crystal, symmetry, case, method, remark, result
clean cobalt (0001) surface, -, "ordered monolayer of the phosphonic acid C4H11O3P (R-PO(OH)2 → RPO3* + H2, R = butyl), surface density 4.76 molecules per nm², 1 in each cell", rev-vdW-DF2, this kind of calculation missed its lab check, "molecular layer thickness, taken as the vertical distance from the uncoated surface's top atom to the layer's top atom, H not counted 6.9 Å"
the reaction RuOF3* → RuF3* + O* on Ru(0001), -, -, optB88-vdW//rev-vdW-DF2, the same calculation in rev-vdW-DF2 missed its lab check, activation barrier relative to the adsorbed reactant 0.38 eV
Nb-doped 2H-WS2 (P63/mmc) with 4.17% of W sites substituted (7.7×10²⁰ cm⁻³), -, "bulk layered material, ordered neutral dopants, lattice constants fixed at pristine r2SCAN+rVV10 values, SOC neglected", HSE06 on r²SCAN+rVV10 geometries, not checked against measurements, p/NA 1; theoretical bandgap of the undoped material 1.576 eV
"O-covered Ir(111) (0.25 ML, fcc sites, 2×2)", -, "surface Ir atom (bonded to 9 Ir, and to Br of the adsorbate; 1.2 Å below the adsorbate-free surface's top heavy atom; one of 2 alike) beside reacted HBr (split into Br (on Ir) and H (on O)), adsorption density 0.98 nm⁻²", r²SCAN on r²SCAN+rVV10 geometries, other products may be lower, "ground-state QTAIM charge of Ir 0.02 e; final-state Bader charge of Ir, including the core-hole charge -0.14 e; range of initial-state Ir 4f7/2 core-level shifts among like atoms (max − min) 0.19 eV"
"hydroxylated monoclinic HfO2(-111), with 2.3 terminal OH and 2.3 bridging OH per nm²", -, "Hf atom (in Br2Hf; bonded to 2 Br, and to 3 O of the surface) of the adsorbed product of the step O-H* + O-HfBr3* → (O)2HfBr2* + HBr (earlier: HfBr4 binds at O-H and loses Br as HBr), coverage 0.76 per nm²", r²SCAN on r²SCAN+rVV10 geometries, the product may have lower forms, "ground-state QTAIM charge of Hf 2.41 e; final-state Bader charge of Hf, including the core-hole charge 2.46 e; change in adsorbate Bader electron population from the ground state to the core-hole state (overestimates electron transfer) 0.55"
MoH* → Mo* + H* on Mo(111), -, -, r²SCAN+rVV10//rev-vdW-DF2, the same calculation in rev-vdW-DF2 missed its lab check, activation barrier relative to the adsorbed reactant 0.28 eV
reaction of [Au(CH4N2S)(H2O)]⁺ with CH4N2S in water to give [Au(CH4N2S)2]⁺ and H2O, -, "ligand, in any protonation state: thiourea", ωB97M-V/SMD//B3LYP-D4 with 12 explicit outer waters plus a DLPNO-CCSD(T) correction found without them, the same calculation in ωB97M-V/SMD missed its lab check; the method's mean absolute error on like measurements is 2.3 log units; a structure keeps a stray imaginary mode, log10 of the association constant at 25 °C 11.2
amorphous In-Zn oxide (In:Zn = 2:1), -, "In atom (neighbours O at 2.07, 2.08, 2.11, 2.27 and 2.35 Å; nearest metal In at 2.94 Å; 2.29 Å from the defect) at an O vacancy (charge +1; the missing O was bonded to 4 In; nearest metals In at 2.0 Å, In at 2.3 Å, In at 2.4 Å, In at 2.8 Å and Zn at 3.7 Å)", DFT (r2SCAN), a learned potential made the glass; the structure isn't a minimum in HSE06; it may ionize in a larger cell; this form is never the stable one in HSE06, s-orbital spin population in the atom's PAW sphere 0.002 electrons; np↑ − np↓ within the atomic PAW sphere 0.002 electrons; nd↑ − nd↓ in the atom's PAW sphere 0.004 electrons
ZB InP, -, "Ta-for-In substitution, neutral charge state, spin magnetic moment 2 μB", HSE06 (partly with r²SCAN force constants) + T-matrix and Boltzmann transport, "the same calculation in r2SCAN missed its lab check; leaves out scattering by the defect's spin or reorientation; from a small supercell, whose images affect the defect strongly", "lattice contribution to the thermal conductivity at room temperature with 1 × 10¹⁷ defects per cm³ 71.7 W/(m K); κ_lat(300 K) at a defect concentration of 1×10¹⁸ cm⁻³ 71.1 W/(m K); phonon thermal conductivity at room temperature and a defect density of 1 × 10¹⁹ cm⁻³ 66.4 W/(m K); κ_latt(300 K) at a defect concentration of 1×10²⁰ cm⁻³ 45.0 W/(m K); kL (300 K, defect conc. 1e21 cm⁻³) 18.8 W/(m K)"
layered hexagonal (held flat) AlN with Cr on 4.17% of the cation sites, -, "stress-free, one quasi-random Al46Cr2N48 cell", HSE06 on r²SCAN+rVV10 geometries, this method missed its lab check, theoretical VBM–CBM gap (counting any defect levels) 2.66 eV
"vacancy-compensated Tb-doped Pca2₁ Hf0.5Zr0.5O2, Tb on 12.5% of cation sites and vacancies on 3.12% of O sites", -, "stress-free, one Hf14Zr14Tb4O62 SQS, monodomain, 1 = long axis, 3 = polarization direction with fluorite as the nonpolar reference", DFT (r2SCAN), not checked against measurements, piezoelectric strain constant d31 1.2 pm/V; piezoelectric strain constant d32 -3.2 pm/V; piezoelectric strain constant d15 3.0 pm/V; piezoelectric strain constant d24 9.7 pm/V
H interstitial in 2:2:1 (In:Ga:Zn) amorphous In-Ga-Zn oxide, -, "simulation cell of 168 atoms, sample ID 4", HISS, a learned potential made the glass; not checked against measurements, "thermodynamic transition level (+1/-1) below EC (most favorable site per charge state, only hydride configurations at q = -1) -0.33 eV; (+1/-1) charge transition level below the conduction band minimum, between the most stable site of each charge state 0.15 eV"
NiSi2, Fm-3m, "free-standing [100] nanowire (d = 0.43 nm), 6 atoms/cell, cell formula Ni2Si4", RPBE on rescaled r²SCAN geometries, partly reconstructed from the ideal cut, broadened density of states at the Fermi level (EF in the band gap) 0.161 states/(eV atom)
a-In-Ga-O (cation ratio In:Ga = 1:1), -, "O atom (bonded to 2 In and 1 Ga; 3.42 Å from the defect) at interstitial H (charge -1; as a hydroxyl; nearest metals In at 2.6 Å, In at 2.7 Å, Ga at 2.8 Å, In at 2.8 Å and In at 3.0 Å)", LAK on r²SCAN geometries, "such values missed their lab check; a learned potential made the glass; the structure isn't a minimum in HSE06; metals trap two of the electrons, and in HSE06 such forms are almost never as stable as charge +1; includes a lasting rearrangement of the glass", ¹⁷O quadrupolar coupling constant C_Q 5.25 MHz
Pd5/Cu(100), -, "lowest-energy isomer identified, without surface reaction", r²SCAN+rVV10, "this method missed its lab check; a larger cell may hold a lower, longer shape; rests on an intact structure that is metastable against reacting with the surface; this method wrongly makes the bulk metal magnetic", ΔE per atom relative to bulk metal 0.19 eV
(101) surface of α-cristobalite SiO2 with 4.9 NH2 groups per nm², -, "band of the rock of CH3 bonded to C (the 2nd highest in wavenumber of 4 such; 3 modes per cell) at the reacting site after the step N-H* + Hf(NEtMe)4 → N-Hf(NEtMe)3* + HNEtMe, cell area 1.6 nm²", DFT (PBEsol), not checked against measurements; one of several forms of this termination; the product may have lower forms, IR band intensity per simulation cell (electric field along the surface normal) 1.2 km/mol
Mo single atom + V_S(top) in free-standing 1T-TiS2 monolayer, -, -, HSE06+rVV10 on r²SCAN+rVV10 geometries, not checked against measurements; assumes that the spin changes freely, penetration barrier through the sheet from the most stable site 1.65 eV
rock-salt HfN, -, -, rev-vdW-DF2, -, nearest-neighbour Hf-Hf distance 3.203 Å; nearest Hf–N separation 2.265 Å; nearest-neighbour N-N distance 3.203 Å
reactant complex of the gas-phase reaction HfCp2Cl2 + SiH3OH → Hf(OSiH3)Cp2Cl + HCl, -, "singlet; second reactant: a molecular model of a lone silanol, in its smallest model; surface modeled: silica", PBE0-D3(BJ)//ωB97X-D3(BJ), not checked against measurements, ΔH_298 with respect to the isolated reactants -29.4 kJ mol⁻¹
Y-substituted wurtzite AlN (4.17% cation-site substitution), -, "zero stress, one Al46Y2N48 SQS supercell, coherent switching path through the planar layered-hexagonal structure", r²SCAN+rVV10, -, "spontaneous polarisation along c, taken as half the switched charge 131.5 μC cm⁻²; mean displacement of the anion sublattice relative to the cation sublattice 1.175 Å; effective anion charge averaged over the switching path -2.97 e"
hydroxylated α-Al2O3(0001) with 15.3 bridging OH/nm², -, "reaction O-AlMe2* → O-Al(CH2)* + CH4 (hydrogen transfer between ligands; following O-H* + AlMe3 → O-AlMe2* + CH4; the grafted Al is bonded to one O and one OH of the surface), 1.37 nm² surface cell", rev-vdW-DF2//r²SCAN+rVV10, not checked against measurements, ΔE to the non-interacting products (reaction energy) 1.87 eV; pre-desorption reaction energy (to adsorbed products) 1.71 eV; desorption energy of the volatile product 0.16 eV
zinc-blende BAs, -, "Co-for-B substitution, total magnetic moment 2 μB for q = 0 and 3 μB for q = -1", hybrid DFT (HSE06), -, acceptor level (0/−) above Ev 0.34 eV; acceptor level (0/−) below Ec 1.48 eV
CH2N* → HCN* + H* step on the Si-terminated IrSi(011) slab (axes b < a < c), -, -, optB88-vdW//rev-vdW-DF2, the same calculation in rev-vdW-DF2 missed its lab check, activation barrier relative to the adsorbed reactant 1.23 eV
splitting of the silicon–hydrogen bond of SiH(GeH3)F–H (a cluster mimicking SiGe) by the HF2⁻ anion in water, -, "3 extra explicit H2O, [etchant] = 1 M, associative pathway", LC-ωPBE-D3(BJ)/SMD//B3LYP-D4, this method missed its lab check, ΔG(separated reactants → reactant complex) at 25 °C 30.0 kJ mol⁻¹; Gibbs free energy of the intermediate (adduct) relative to the separated reactants at 25 °C 11.7 kJ mol⁻¹; free energy of the Si–H cleavage/H-transfer transition state TS2 at 25 °C relative to the reactants at infinite separation 64.3 kJ mol⁻¹; Gibbs free energy change from the separated reactants to the product complex at 25 °C -86.1 kJ mol⁻¹
m-ZrO2 (space group P21/c) with substitutional Y at 3.12% and Sc at 3.12% of cation sites plus charge-compensating vacancies at 1.56% of O sites, -, "σ = 0, single SQS configuration, Zr30YScO63", r²SCAN+rVV10, not checked against measurements, smallest pseudocubic lattice constant 5.145 Å; intermediate-length cell edge in the pseudocubic setting 5.232 Å; length of the longest pseudocubic cell edge 5.296 Å
perovskite SrTiO3:Ca (4 Ca_Sr per 8 f.u.), -, "one quasi-random cell, (001) film at -1% biaxial strain, space group Pm", r²SCAN+rVV10, not checked against measurements; for one orientation of the dopants, fractional contribution of oxygen to the valence band edge 0.97; Ti contribution to the conduction band minimum 0.94
the reaction SiH2F2* → SiH2F* + F* on Si-terminated tetragonal MoSi2(112), -, -, rev-vdW-DF2, this method missed its lab check, activation barrier relative to the adsorbed reactant 0.75 eV; apparent activation energy relative to the gas-phase reactant 0.50 eV
gas-phase reaction InEtCl2 → InCl2 + Et, -, -, a collision-limit estimate on r²SCAN-D4//PBE0-D3(BJ), not checked against measurements, "upper-bound log10 k(p→∞) at 200 °C, with k in s⁻¹ -4.5; upper-bound log10 k(p→∞) at 300 °C, with k in s⁻¹ -0.4; upper-bound log10 k(p→∞) at 400 °C, with k in s⁻¹ 2.6"
amorphous In-Ga-Zn oxide (In:Ga:Zn = 5:1:6), -, "Zn atom (bonded to 5 O; 3.16 Å from the defect) at interstitial H (charge -1; as H on metal; nearest metals Zn at 1.7 Å, In at 2.0 Å, In at 2.8 Å, In at 3.0 Å and Zn at 3.1 Å)", DFT (r2SCAN), "not checked against measurements; a learned potential made the glass; usually not the lowest form at this charge; without the cell's charged background, about 0.2 eV higher per unit of positive charge; with the core hole its sign may differ", "ΔEB(Zn 1s, initial state) with respect to the pristine-film Zn average -0.39 eV; Zn 1s binding energy shift without final-state effects, relative to the same atom in the absence of the defect -0.01 eV"
vitreous GeO2, -, "reaction Ge-O + H2O → Ge-OH + H-O of one molecule with one Ge-O bond, on average for 3 bonds taken as representative", rev-vdW-DF2 on r²SCAN+rVV10 geometries, "barely checked against measurements; a learned potential made the glass; probably about 0.2 eV too low, to judge by coupled cluster on molecules; at some sites the attacked bond doesn't fully break", E(TS) − E(free molecule) − E(empty glass) 0.83 eV
the reaction SiClF3* → SiF3* + Cl* on Si/Ti-terminated C54-TiSi2(131) (axes a < b < c), -, -, RPBE//rev-vdW-DF2, -, activation barrier relative to the adsorbed reactant 0.34 eV; apparent activation energy relative to the gas-phase reactant 0.31 eV
monoclinic HfO2 (P21/c) alloyed with Sn at 6.25% of the metal sites, -, "-2% biaxial strain relative to the polar phase's (001) plane, lowest-energy orientation for this phase, one Hf30Sn2O64 SQS cell", DFT (PBEsol), not checked against measurements, smallest pseudocubic lattice constant 4.917 Å; intermediate-length cell edge in the pseudocubic setting 5.129 Å; length of the longest pseudocubic cell edge 5.349 Å